DFT results

ordered Mg0.25Zn0.75S0.25Te0.75 in Amm2, no. 38, phosphorus substitutional on sulfur, 1 in 4 | r2SCAN | unit-cell parameter a: 4.214 Å | b: 8.540 Å | c-axis lattice parameter: 12.14 Å | doped-site bond distance d_avg, averaged over the 4 nearest neighbours: 2.358 Å | ΔV_atom/V_atom: -0.338 %
Pd2S3 in Pmmn, no. 59, neutral vacancy on the palladium sublattice, 30-atom cell, Pd-rich | PET-OMAD-S+D3(BJ) (machine-learned potential) | E_f: 1.71 eV
AuCuSi in F-43m, no. 216, (110) surface, 10.1 Å film | r2SCAN | E_surf: 0.97 J m⁻²
Ca4Zn2N2BiSb in Pm | r2SCAN | speed of sound (shear waves, polycrystal): 2.639 km s⁻¹ | Θ_D (elastic): 309.9 K
ordered Ge0.8Si0.2 in Cm, no. 8, neutral vacancy on the germanium sublattice (site 5 of 8), 50-atom cell, Ge-rich | LDA (remark: doubtful: it includes the strain energy of another functional's geometry) | E_f: 2.86 eV
ordered Mg0.625Zn0.375O in R-3m, no. 166, cadmium substitutional on zinc (site 1 of 2), 11.1% Cd | HSE06 | unit-cell parameter a: 3.005 Å | c-axis lattice parameter: 58.99 Å | doped-site bond distance d_avg, averaged over the 6 nearest neighbours: 2.254 Å | ΔV_atom/V_atom: 1.544 %
KCuTe in P-6m2, no. 187, (11-20) surface, 15.4 Å film | r2SCAN | IP: 3.73 eV
Nb3Te5Se in Cm, no. 8 | rVV10 | formation energy per atom: -0.43 eV per atom
TiCoPdGa in I-4m2, no. 119, germanium substitutional on gallium, 1 in 8 | PET-OMat-S (machine-learned potential) | substitution energy: 0.15 eV
CuAl11 in C2/m, no. 12, (100) surface, 21.7 Å film | r2SCAN | E_surf: 0.84 J m⁻²
BeCu2Cl4 in I-42m, neutral Be vacancy, 35-atom cell | r2SCAN+D3(BJ)-ATM | total spin moment per cell: 2 Bohr magnetons | max. atomic spin moment m_s: 0.183 Bohr magnetons
CsSr2SbO5 in Immm, no. 71 | r2SCAN | volume: 16.6 Å³/atom
Zr3Co2PdAl3 in P-62m | PBEsol | volume: 16.0 Å³/atom
Tl2InTiCl6 in R-3, no. 148, bromine substitutional on chlorine, 1 in 18 | PBEsol | electronic density of states near the Fermi level (within about 0.4 eV): 0.408 states/eV per atom | spin polarization around the Fermi energy: 95.39 % | total spin moment per cell: 3 Bohr magnetons | max. atomic spin moment m_s: 0.845 Bohr magnetons
YV2Al4 in I4/mmm | r2SCAN | electronic density of states near the Fermi level (within about 0.2 eV): 0.533 states/eV per atom
ordered Hf0.6Ti0.4Se2 in P-3m1, no. 164 | rVV10 | electronic density of states near the Fermi level (within about 0.4 eV): 0.280 states/eV per atom
BaEu3H4Cl4 in I4mm | PET-OMat-S (machine-learned potential) | formation energy per atom: -1.62 eV per atom
ordered In0.6Ga0.4As0.8Sb0.2 in Cm, no. 8, neutral fluorine interstitial defect, 30-atom cell, from the pure elements | MS2 (remark: doubtful: it includes the strain energy of another functional's geometry) | E_f: -1.47 eV
MgHf2Zr in P4mm, no. 99, indium substitutional on magnesium, 1 in 9 | PET-OMAD-S (machine-learned potential) | substitution energy: -0.99 eV
MnFePt2Ni8 in C2/m, no. 12 | PET-OMat-S (machine-learned potential) | shear modulus (VRH average): 90.96 GPa | VRH-averaged elastic modulus E: 224.1 GPa | highest Gamma-point phonon wavenumber of the calculated cell: 273.6 cm⁻¹ | mixing enthalpy with respect to Cmmm MnPtNi4 and Cmmm FePtNi4: 0.218 meV/atom | ν_VRH: 0.232 | v_L (polycrystal): 4.811 km s⁻¹
InGaAlAs3 in P3m1 | HSE06 | volume: 24.7 Å³/atom
epsilon-tantalum(III) nitride in P-62m, no. 189, zinc substitutional on tantalum (6-fold site), 1 in 18 | HSE06 | substitution energy: 4.27 eV
CrPd5Te in P4/mmm, no. 123, sulfur substitutional on tellurium, 1 in 4 | r2SCAN+rVV10 (remark: not the ground state) | electronic density of states near the Fermi level (within about 0.4 eV): 0.782 states/eV per atom | spin polarization around the Fermi energy: 61.29 % | total spin moment per cell: 15.64 Bohr magnetons | max. atomic spin moment m_s: 3.659 Bohr magnetons
MgMn2O8 in P-3m1, no. 164 | r2SCAN+D3(BJ) | electron effective mass: 3.09 m₀
Pt2B in Fddd, no. 70 | PET-MAD-S 1.6 (machine-learned potential) | lowest Γ-point phonon frequency excluding acoustic modes (imaginary reported as negative): 39.17 cm⁻¹
CaScPt2Ga2 in P-3m1, (11-20) surface, 6.6 Å film | PBEsol | E_surf: 1.45 J m⁻²
In4N2PAs in Cm, no. 8 | PBEsol | volume: 20.6 Å³/atom
SiSb2Te4 in R-3m, no. 166 | optPBE-vdW | formation energy per atom: -0.02 eV per atom
MoCoNi2Si5 in I-4m2 | PET-OMat-S (machine-learned potential) | c44: 66.42 GPa | ν_VRH: 0.345 | v_L (polycrystal): 6.577 km s⁻¹ | speed of sound (shear waves, polycrystal): 3.202 km s⁻¹ | Θ_D (elastic): 449.0 K
CaRuPb2O6 in P21/c, no. 14 | PBEsol | magnetization M: 0.15 Bohr magnetons per atom
MnFe4CoNi2 in P2/m, no. 10 | PBEsol (remark: doubtful) | unit-cell parameter a: 4.293 Å | b: 2.456 Å | c-axis lattice parameter: 8.169 Å
LaIrGeN in P4/nmm, no. 129, (100) surface, 10.1 Å film | HSE06 | work function Φ: 3.23 eV